Calculated properties

According to PBEsol, Ge3Si3N8 (R-3m, rhombohedral) has a conduction-band effective mass of 0.33 mₑ. According to PBE+D3(BJ), HfPtS4 (P2/m) has a conduction-band effective mass of 0.43 mₑ. According to r²SCAN, TiMnO4 (Cmmm, orthorhombic) (remark: doubtful) has a conduction-band effective mass of 0.35 mₑ. At the LDA level, HfPtSi (F-43m, cubic) shows a conduction-band effective mass of 1.04 mₑ. According to GLLB-SC, delafossite CuRhO2 (R-3m, rhombohedral) (ε_[1-100] = +0.8%, uniaxial) (remark: doubtful) has a conduction-band effective mass of 0.57 mₑ. At the rev-vdW-DF2 level, W4Se5Te3 (Pm, monoclinic) (remark: doubtful) shows a conduction-band effective mass of 0.60 mₑ. At the LDA level, Al3As2Sb (P3m1, trigonal) (under biaxial strain of +1% in the (0001) plane) shows a conduction-band effective mass of 0.19 mₑ. At the WC level, TiSiC2 (P3m1, trigonal) shows a conduction-band effective mass of 0.90 mₑ. According to r²SCAN, In3AlP4 (P-43m, cubic) (under biaxial strain of +2.4% in the (001) plane) has a conduction-band effective mass of 0.12 mₑ. At the PBE level, LiBiTi2O6 (R3, rhombohedral) (under biaxial strain of +1% in the (0001) plane) (remark: doubtful) shows a conduction-band effective mass of 1.70 mₑ. According to PBE, Ca2ZrTiO6 (P4/mmm) (remark: doubtful) has a conduction-band effective mass of 0.67 mₑ. At the optB88-vdW level, YSc2In2N5 (Imm2, orthorhombic) (under biaxial strain of +2% in the (001) plane) shows a conduction-band effective mass of 0.29 mₑ. At the PBE level, SnSi3Ge4 (P-4m2, tetragonal) (ε_[001] = +0.8%, uniaxial) (remark: doubtful: the gap is so narrow that the bands may be inverted) shows a conduction-band effective mass of 0.14 mₑ. At the SCAN level, Mg2CdCaSe4 (Cm, monoclinic) (cell parameters taken from Mg2CdCaS4) shows a conduction-band effective mass of 0.22 mₑ. According to PBEsol, In2AlAs3 (Cc, monoclinic) (under biaxial strain of +1% in the (010) plane) (remark: doubtful: the gap is so narrow that the bands may be inverted) has a conduction-band effective mass of 0.02 mₑ. According to LDA, orthorhombic calcium hafnate (Pnma, orthorhombic) (under biaxial strain of +1% in the (100) plane) has a conduction-band effective mass of 0.78 mₑ.